Simulation summary

monoclinic SnSr3Li4GeN6 (Cm) by MACE-MPA-0 (machine-learned potential) -> formation energy -0.5 eV/atom
YBi2O4Br (P4/mmm) by rMS-RPBEl -> formation energy -1.8 eV/atom